- reaction 5 Al(CH3CH(CH2)CH3)3(g) + ScCp2Cl(g) → Al3Sc(s) + AlCp(g) + AlCl(g) + CpH(g) + 15 CH3C(CH2)CH3(g) + 7 H2(g): ωB97M-V with measured sublimation enthalpies and rev-vdW-DF2's formation energy of the solid (remark: this method missed its lab check) Δ$_r$H(298 K) 13.79 eV
- reaction MoCp(CO)2(NO)* → MoCp(CO)2* + NO* on Mo(110) precovered with 1.1 (Cp) per nm², A = 1.75 nm²: harmonic transition-state theory on r2SCAN+rVV10//rev-vdW-DF2 (remark: the same calculation in rev-vdW-DF2 missed its lab check on clean surfaces' barriers; it may split as it lands; only an estimate, as no saddle converged; may be too fast, as any rise to the separated fragments isn't counted) log₁₀ of the forward rate constant k$_f$ (s⁻¹) at 200 °C 7.6, log₁₀ of the forward rate constant k$_f$ (s⁻¹) at 300 °C 8.6, log₁₀ of the forward rate constant k$_f$ (s⁻¹) at 400 °C 9.3
- NH$_2$/NH$_3$-terminated AlN(0001), with NH$_2$ on 3/4 and NH$_3$ on 1/4 of the topmost Al atoms, reaction N-H* + MoCl5 → N-MoCl4* + HCl, supercell area of 1.00 nm²: HSE06-D3(BJ)//r2SCAN+rVV10 (remark: r2SCAN+rVV10 missed its lab check on barriers; a lower path may exist; a proton moves first, over the path's highest saddle; other bonds change too; the polar slab has an unscreened field) transition-state energy (relative to the separated reactants, after a proton's move) -0.90 eV
- CF3 adsorbed on amorphous SiO2 with 4.1 OH per nm², coverage 0.69 per nm², reacted: split into CF2 (on O) and F (on Si), 1 C-F bond opened: rev-vdW-DF2//r2SCAN+rVV10 (remark: the same calculation in r2SCAN+rVV10 missed its lab check; one small patch, and a learned potential made the glass; the surface is metastable, as it has a lower form; other products may be lower) reaction energy for chemisorption from the gas, with reaction at the surface (negative = exothermic) -1.36 eV
- interstitial hydrogen in amorphous Ga$_2$O$_3$, sample #6, 180 atoms: r2SCAN + transition-state theory (remark: a learned potential made the glass; not checked against measurements) proton/deuteron diffusivity ratio (100 °C) 2.0, proton/deuteron diffusivity ratio (200 °C) 2.0, proton/deuteron diffusivity ratio (300 °C) 1.9, proton/deuteron diffusivity ratio (400 °C) 1.8
- 5-layer stack of BN in Ab Bc Ab Bc Ca stacking, stacking sequence read from the bottom up, capital letters denote anions: optB86b-vdW (remark: not checked against measurements) Δz between the facing atomic planes of layers 1 and 2 (bottom layer = 1) 3.258 angstrom, Δz between the facing atomic planes of layers 2 and 3 (bottom layer = 1) 3.247 angstrom, Δz between the facing atomic planes of layers 3 and 4 (bottom layer = 1) 3.247 angstrom, Δz between the facing atomic planes of layers 4 and 5 (bottom layer = 1) 3.258 angstrom
- baddeleyite (ZrO$_2$), $\mathrm{C_{O}}$ defect, charge -1, spin 1/2, on the O site with 4 Zr at a mean 2.21 Å, about C1 symmetry, nucleus: O with 4 Zr at 2.14 to 2.32 Å, 2.69 Å from the atom with the most spin: r2SCAN on HSE06 geometries (remark: this charge is never the stable one) ¹⁷O quadrupole coupling constant -0.85 MHz, integrated spin magnetization in the atom's Voronoi volume 0.037 electrons
- RP Ca$_3$Hf$_2$O$_7$, (001) film at 0% biaxial strain, space group Cmc21: PBEsol (remark: not checked against measurements) E(strained) − E(stress-free) 27.0 meV per formula unit, mean in-plane stress σ$_∥$ (tension positive) -0.1 GPa
- the gas-phase reaction GeH2Cl2 → GeH2Cl + Cl: ωB97M(2)//PBE0-D3(BJ) bond dissociation enthalpy at 298 K 400.9 kJ mol⁻¹
- 1.56 at.% N-substituted Si (Fd-3m, impurity density 7.7×10²⁰ cm⁻³), periodically repeated neutral impurity with 3m point symmetry, at the pure host's r2SCAN lattice constants, SOC not included: HSE06 on r2SCAN geometries (remark: not checked against measurements; another form is close in energy, and other methods may prefer it) VBM shift upon doping, with host-core alignment -0.025 eV, unfolded weight at the valence band edge E$_v$ 89 %, N share of the VB edge 1.7 %, minority-spin VBM minus majority-spin VBM -0.020 eV, doping-induced conduction band edge shift (aligned at the host cores) -0.045 eV, remaining spectral weight at the bottom of the conduction band 53 %
- atomic O adsorbed on bare β-Si3N4(10-10), coverage 0.76 per nm²: RPBE-D3//r2SCAN+rVV10 (remark: not checked against measurements; a bond of the surface opens) adsorption energy (negative if bound) -6.60 eV, adsorption energy relative to ½ O$_2$ -3.70 eV
- m-HfO$_2$, $\mathrm{La_{Hf}}$–$\mathrm{V_{O}}$ complex, charge -2, spin 1/2, on the O site with 3 Hf at a mean 2.08 Å, about C1 symmetry, nucleus: Hf with 7 O at 2.10 to 2.24 Å, 3.27 Å from the atom with the most spin: PBEsol on HSE06 geometries integrated spin magnetization in the atom's Voronoi volume 0.104 electrons
- gas-phase DEA reaction SbHBr$_2$ + e⁻ → SbHBr⁻ + Br: r2SCAN-D4//ωB97X-D3(BJ) (remark: not checked against measurements) 0 K thermochemical threshold energy 1.16 eV
- Pca2₁ Hf$_{0.5}$Zr$_{0.5}$O$_2$ with 12.5% Y on cation sites, compensated by vacancies on 3.12% of O sites, (111) thin film under +2% epitaxial strain, equal biaxial, one Hf$_{14}$Zr$_{14}$Y$_4$O$_{62}$ SQS supercell, single-domain, Cartesian 1 along the longest lattice vector of the polar cell, 3 along +P with fluorite as the zero of polarization: PBEsol (remark: not checked against measurements; the polar phase is strongly distorted) elastic stiffness coefficient c44 (Voigt notation) 63 GPa, elastic stiffness coefficient c55 (Voigt notation) 47 GPa, elastic stiffness coefficient c66 (Voigt notation) 68 GPa
- TiSi2 [Fddd], F migration by the interstitial mechanism, with a the shortest axis and c the longest, in the fastest direction, along [100]: RPBE + harmonic transition-state theory on rescaled r2SCAN geometries and vibrations (remark: not checked against measurements; most of the impurity would be trapped at vacancies, so a measured diffusivity would be lower) base-10 logarithm of the diffusivity D (m²/s) at 100 °C -10.5, base-10 logarithm of the diffusivity D (m²/s) at 400 °C -9.0, base-10 logarithm of the diffusivity D (m²/s) at 800 °C -8.1, diffusion E$_a$ (local Arrhenius slope, 400 °C) 0.25 eV, common logarithm of the diffusion frequency factor D₀ in m²/s at 400 °C -7.1
- SiO2 on Ge(001), Ge atom (bonded to 4 Ge at 2.44 to 2.49 Å; 1.9 Å into the Ge from the interface) in a stack: HSE06 (remark: one small model of the interface) Ge IAO charge (ground state) -0.10 e
- NiF$_2$(110), reaction Ni* + 2 F* + SiCl4(g) → Ni vacancy + NiFCl(g) + SiFCl3(g) at a top Ni atom (originally bonded to 5 F), cell area 1.20 nm²: ωB97M-V//r2SCAN+rVV10 (remark: r2SCAN+rVV10 missed its lab check on which materials etch) overall reaction energy per removed atom 4.56 eV
- bare Ru(0001), C atom (in C8H10ORu; bonded to H, 2 C and Ru; one of 5 alike) of reacted RuCpEt(CO)2 (split into C8H10ORu (on Ru) and CO (on Ru)), coverage 0.99 per nm²: RPBE ΔSCF on r2SCAN+rVV10 geometries (remark: its lab check passed, but had no case like this; other products may be lower; a charge-transfer final state, so the main line may lie higher) binding energy E$_b$ of the carbon 1s level with respect to the Fermi energy after calibration to one experimental line 284.74 eV
- the reaction CH3C(CH2)N* → CH2C(CH2)N* + H* on Al-terminated θ-CuAl2(001): optB88-vdW//rev-vdW-DF2 (remark: not checked against measurements; the surface itself rearranges) reaction energy with each species adsorbed separately -0.30 eV
- bixbyite In2O3 [Ia-3], vacancy of In, charge +2, spin 3/2, on the In site with 6 O at a mean 2.19 Å, about C2 symmetry, nucleus: In with 5 O at 2.10 to 2.19 Å, 4.57 Å from the atom with the most spin, mean of 2 alike: DD-PBE0 on HSE06 geometries (remark: a lower, rearranged state exists; the state is in doubt; the ground state is unsure) quadrupolar coupling constant C$_Q$ of ¹¹⁵In 290 MHz, integrated spin magnetization in the atom's Voronoi volume -0.001 electrons
- aqueous equilibrium [Ag(CN)3]²⁻ + CN⁻ ⇌ [Ag(CN)4]³⁻, ligand, in any protonation state: cyanide: PBE0-D3(BJ)/SMD//B3LYP-D4 with 12 explicit outer waters (remark: the same calculation in ωB97M-V/SMD missed its lab check; the method's mean absolute error on like measurements is 2.2 log units) log10 of the complex formation constant at 25 °C -4.9
- lanthanum- and titanium-doped Pca2_1 ZrO$_2$ with the two dopants on 6.25% and 3.12% of the cation sites respectively and 1.56% of the O sites vacant for charge compensation, zero stress, single Zr$_{29}$La$_2$TiO$_{63}$ SQS, single domain, axis 1 ∥ long axis, axis 3 ∥ P (fluorite reference): LDA (remark: not checked against measurements) piezoelectric stress coefficient e$_{33}$ -1.85 C/m2, piezoelectric stress coefficient e$_{31}$ -1.01 C/m2, piezoelectric stress coefficient e$_{32}$ -1.75 C/m2, piezoelectric stress coefficient e$_{15}$ -0.15 C/m2, piezoelectric stress coefficient e$_{24}$ 0.82 C/m2
- the gas-phase dissociative ionization e⁻ + SnH(NH2) → Sn(NH2)⁺ + H + 2 e⁻: B2GP-PLYP-D3(BJ)//ωB97X-D3(BJ) (remark: not checked against measurements) 0 K thermochemical threshold energy 9.17 eV
- gas-phase ion-pair formation e⁻ + MoMeF3 → MoMeF2⁺ + F⁻ + e⁻: ωB97M-V//ωB97X-D3(BJ) (remark: not checked against measurements) 0 K thermochemical threshold energy 10.21 eV